1. a-InGaZnO4 (cooling rate 3 K/ps), O atom (bonded to 2 In and 2 Zn; 3.25 Å from the defect) at an O vacancy holding one H (charge -1; as H on metal; the missing O was bonded to 2 In, 1 Ga and 1 Zn; nearest metals Zn at 1.7 Å, Ga at 1.7 Å, In at 2.0 Å, In at 2.3 Å and Zn at 3.2 Å): r²SCAN (remark: such values missed their lab check; a learned potential made the glass; it may ionize in a larger cell; metals trap two of the electrons, and in HSE06 such forms are almost never as stable as charge +1) ¹⁷O QCC (C_Q) 2.86 MHz, asymmetry parameter η of the electric field gradient tensor 0.86